- (1 0 0) Ta3WMo2 surface (space group Cmmm), film 9.2 angstroms in thickness: r2SCAN surface energy 2.8 J/m²
- Y6Pt13Ga4 (space group Im-3m), silver atom occupying a platinum lattice site (6-fold site), substitution level 1/26: HSE03 density of states within about 0.4 eV of the Fermi level 0.348 states/eV per atom
- Pt6Ga8Ge (space group R-3), nickel atom occupying a platinum lattice site, substitution level 1/12: r2SCAN substitution energy 0.7 eV
- (10-10) Sc3RuPt2 surface (space group P-3m1), film 7.9 angstroms in thickness: r²SCAN+SOC (remark: doubtful: it includes the strain energy of another functional's geometry) surface energy 1.7 J/m²
- Fe2PdPt5 (space group I4/mmm): PBEsol (remark: not the ground state) energy of formation -0.2 eV per atom
- hexagonal YSi2, lithium atom occupying a silicon lattice site, dopant: Li, 12.5%: PBEsol density of states within about 0.4 eV of the Fermi level 0.360 states/eV per atom
- Mg4Zr5 (space group I4/mmm), neutral zirconium-on-magnesium antisite, supercell size: 27 atoms, chemical potential limit: Zr-rich: r²SCAN+rVV10+SOC (remark: doubtful: it includes the strain energy of another functional's geometry) defect formation energy 0.1 eV
- (0001) PuCl3 surface (space group P6_3/m), film 10.4 angstroms in thickness: PBEsol net moment 1.2 μB per atom
- (11-20) delafossite ScCuO2 surface (space group R-3m), film 4.8 angstroms in thickness: HSE06 mean distance to the nearest neighbour 1.875 Å, distance between the film's outermost nuclei 3.088 Å, shortest distance between two atoms 1.815 Å
- (1 1 0) MgNi2Al surface (space group Fm-3m), film 8.3 angstroms in thickness: HISS work function 4.4 eV
- Mn2GeI6 (space group P-31m), ultrathin sheet, 1 ML: r2SCAN (remark: not the ground state) ionization potential 6.0 eV
- (1 1 0) IrRhZnSi surface (space group F-43m), film 6.3 angstroms in thickness: r2SCAN (remark: doubtful) density of states within about 0.2 eV of the Fermi level 0.453 states/eV per atom